Calculated properties

Task: estimate the r²SCAN result for an In atom (with a share of the trapped electrons; neighbours O at 2.11, 2.12, 2.15 and 2.42 Å; nearest metal Zn at 2.73 Å; 1.71 Å from the defect) at an O vacancy (charge 0; the missing O was bonded to 2 In and 2 Zn; nearest metals In at 1.7 Å, Zn at 1.9 Å, In at 2.1 Å, Zn at 2.1 Å and Ga at 3.4 Å) in underdense amorphous InGaZnO₄ of density 5.24 g/cm³ (remark: a learned potential made the glass).
Answer: gain ΔN_s in sphere-integrated s-state occupation, referenced to the same atom in the defect-free system 0.12